Calculated properties

Q: What does r2SCAN+rVV10 shifted to the HSE06 gap give for Ba3In2Te6 [C2/c]?
A: The refractive index at long wavelengths is 2.66, the electronic permittivity is 7.09, the refractive index at 589 nm is 3.05, the birefringence at long wavelengths is 0.108, the birefringence at 589 nm is 0.227 and the onset of direct absorption at 1 per μm is 2.38 eV.

Q: What does DFT-r2SCAN give for Au<sub>4</sub>BaGa<sub>4</sub> [P4<sub>2</sub>/nmc]?
A: The electrons per atom (filled shells, Ga 4p) is 2.3 and the band centre from the Fermi level (filled shells, Ga 4p) is -3.50 eV.